Simulation summary

| crystal | symmetry | system | functional | remark | highest zone-center phonon frequency [cm⁻¹] |
|---|---|---|---|---|---|
| Zn2Si | R-3m | - | MACE-MPA-0 (machine-learned potential) | without LO-TO splitting | 319 |
| BiSbGeO5 | Cm | uniaxially strained by +0.8% along [001] | PBEsol | without LO-TO splitting | 840 |